Computed values

Crystal  Space group  Case  Theory  Remark  Result
Co2 Cu1 Ni3  P-3m1  -  DFT-PBEsol  -  lowest optical phonon frequency at Γ (imaginary shown as negative) 120.2 cm^-1
Ag8 La1 Te6  R-3  -  DFT-PBEsol  -  E_form -0.27 eV per atom
RbH4VO2F4  C2/c  neutral O vacancy, 24-atom cell  DFT (r2SCAN)  -  total spin moment m_s of the cell 4 μB; largest local spin magnetic moment μ_spin 1.607 μB
Zr2Ti3NbN6  P3m1  neutral Nb-on-Ti antisite (site 3 of 3), 48-atom cell  DFT-PBEsol  -  DOS within ~0.4 eV of E_F 0.389 states/eV per atom
(100) Cu4 Ni4 Pt1 surface  I4/mmm  d_slab = 11.4 Å  hybrid DFT (HSE06)  doubtful: it includes the strain energy of another functional's geometry  specific surface energy 2.08 J/m²
H1 Mn1 Ni1 O3  Cmc21  neutral Li_{i}, 24-atom host supercell  r2SCAN+rVV10  doubtful  total spin moment m_s of the cell 0.084 μB; largest local spin magnetic moment μ_spin 3.764 μB
(100) Cr7 V1 surface  I4/mmm  d_slab = 4.0 Å  DFT-PBEsol  -  specific surface energy 3.43 J/m²
Zr2WMoS8  Pmm2  neutral F interstitial, 24-atom cell, from the pure elements  r2SCAN+D3(BJ)  doubtful: the cell, or its vacuum, may be too small for this result  defect formation energy -1.61 eV